We ran r2SCAN+rVV10 on a nonpolar o-phase (Pbcn) HfO2 (111) film with 5 layers of metal ions and vacuum on both sides (planes indexed in a 4.9 × 5.7 × 5.2 Å lattice, strained by +1.5% along both in-plane axes, bare surfaces) (remark: not checked against measurements; the k-mesh can miss a band edge) and found that its IP (average of both sides) is 6.94 eV, its electron affinity averaged over both surfaces is 2.51 eV and its calculated bandgap energy (counting any surface states) is 4.4 eV. When a vacuum-separated ZrO2 (-111) slab containing 5 cation layers and constructed from the monoclinic structure (space group P21/c) (H2O coverage of 4 per 44 Å² on each side) is calculated with r2SCAN+rVV10 (remark: the same calculation in HSE06 missed its lab check; some molecules are loosely bound and turn easily; sensitive to the arrangement of H; the k-mesh can miss a band edge), the ionization energy from the bulk VBM averaged over both surfaces is 5.56 eV. We ran r2SCAN+rVV10 on a freestanding (100)-oriented Hf0.5Zr0.5O2 thin film 2 cation layers thick, cut from the ferroelectric orthorhombic Pca2_1 phase (polar c axis, alternating Hf/Zr planes, 2 × (O → 2 F) per 26 Å² surface cell on each side) (remark: not checked against measurements; the k-mesh can miss a band edge) and found that its ionization energy I at the face with positive polarization charge is 9.78 eV, its ionization energy of the negative polar surface is 9.72 eV, its depth of the conduction band minimum below the vacuum level of the positive polar face is 4.76 eV, its E_vac − E_CBM at the negative polar face is 4.69 eV and its calculated bandgap energy (counting any surface states) is 5.0 eV.